Computed values

[HSE06] 4H-carborundum, interstitial Rh atom (Rh_i), 4H, q = +2, S = 1/2, approx. Cs point group: summed spin population Σρ(C) = 0.28 electrons, summed spin population Σρ(Rh) = 0.53 electrons, summed spin population Σρ(Si) = 0.18 electrons